crystal	case	method	remark	isotropic ¹¹B hyperfine coupling constant [MHz]	¹¹B anisotropic hyperfine constant b (A∥ = a + 2b) [MHz]
h-BN	Mg<sub>B</sub>, at the measured lattice, charge +1, spin 1, about C3v symmetry, nucleus: B with 3 N at 1.44 to 1.45 Å, 3.43 Å from the atom with the most spin, mean of 3 alike	hybrid DFT (HSE06)	in a test radical the isotropic part was over 25% off the all-electron value	0.02	0.31